RPBE//rev-vdW-DF2 gives the step Mo(CH2CHCH2)4* + O* → Mo(CH2CHCH2)3* + CH2CH(CH2)O* on Mo(110) with a preadsorbed O coverage of 9.1 nm⁻² (surface cell area 1.75 nm²) (remark: the barrier may be far too high, as the path may not begin at the reactant's lowest pose; the path's real top is probably higher; only an estimate, as no saddle converged) a reaction barrier referenced to the separately adsorbed reactants of 3.20 eV.
RPBE//rev-vdW-DF2 predicts that the reaction Rh(EtCp)(chd)* + H* → Rh(chd)* + EtCpH* on Rh(211) precovered with 11.2 H per nm² (1.78 nm² cell, EtCpH: 1-ethylcyclopentadiene, chd: 1,3-cyclohexadiene) (remark: an earlier saddle may be higher) has a reaction barrier referenced to the separately adsorbed reactants of 0.59 eV.
r²SCAN+rVV10//rev-vdW-DF2 predicts that the reaction Ta(CH3)3Cl2* + H* → Ta(CH3)2Cl2* + CH4* on Si-terminated TaSi2(10-12) precovered with 13.8 H per nm² (1.53 nm² cell) (remark: the same calculation in rev-vdW-DF2 missed its lab check on clean surfaces' barriers; the surface itself rearranges; the layer rearranges into a higher form than its reference, and a lower one may exist) has a reaction barrier referenced to the separately adsorbed reactants of 1.24 eV.
optB88-vdW//rev-vdW-DF2 predicts that the elementary step RuF5(ads) + Al(ads) → RuF4(ads) + AlF(ads) on Al-terminated RuAl(100) at a precoverage of 14.9 Al nm⁻² (surface cell area 1.07 nm²) (remark: the same calculation in rev-vdW-DF2 missed its lab check on clean surfaces' barriers; the surface itself rearranges; it may split as it lands; the layer is metastable; the barrier may be too low, as DFT didn't follow the whole path; further bonds break past the saddle) has a reaction barrier referenced to the separately adsorbed reactants of 0.37 eV.